RbLuS2 (R-3m), (10-14) surface, ending in S over RbLu, from the bulk band edges / HSE / ionization potential 5.09 eV
Ag1 As1 Cu2 S4 (110) surface (I4̄2m, no. 121), S termination above 2 Cu, from the bulk band edges / HSE / ionization potential 6.26 eV
CaGe2VO7 (C2), (001) surface, ending in O over O and CaV, from the bulk band edges / r2SCAN+U / ionization potential 5.99 eV
F6 Ge1 Sr1 (011̄2) surface (R3̄, no. 148), F termination above 2 F, from the bulk band edges / r²SCAN / ionization potential 9.83 eV
Cu2 S2 Se2 Si1 Zn1 (110) surface (C2, no. 5), a half layer of Zn termination above Se, from the bulk band edges / r²SCAN / ionization potential 4.99 eV
Ca1 O4 Y2 (311) surface (Fd3̄m, no. 227), a half layer of Y termination above 3 O, from the bulk band edges / r²SCAN / ionization potential 5.12 eV
Al2 Cu1 F2 O7 Si2 (010) surface (Pnma, no. 62), F termination above Al, from the bulk band edges / r²SCAN / ionization potential 9.46 eV
Cu1 F6 Mg1 Zn1 (100) surface (P4₂nm, no. 102), 3 F termination above CuMgZn, from the bulk band edges / HSE / ionization potential 9.30 eV
Sn3O4 (P21/c), (100) surface, ending in Sn over O, O, Sn and O, from the bulk band edges / r2SCAN+rVV10 / ionization potential 5.28 eV
Ba2 Cu2 O7 Pr1 Tl1 (100) surface (P4/mmm, no. 123), Tl₀.₅O (out of TlCu₂O₄) termination above Ba₂PrO₃, from the bulk band edges / r²SCAN (remark: 4f levels left out) / ionization potential 4.28 eV
CaAl2Si2-type BaCd₂As₂ (0001) surface, Cd termination above As, from the bulk band edges / r2SCAN+rVV10 / ionization potential 4.40 eV
Ag1 F1 (101̄0) surface (P6₃/mmc, no. 194), a half layer of F termination above Ag, from the bulk band edges / r²SCAN / ionization potential 6.27 eV